DFT results

Calculations on S on the Zn site (SZn) in zinc-blende ZnS (defect charge -1, C1 point symmetry) with PBEsol at r²SCAN's lattice (remark: may depend on the cell's size and k-points) yield a bond length S-S (at the defect) of 2.143 Å.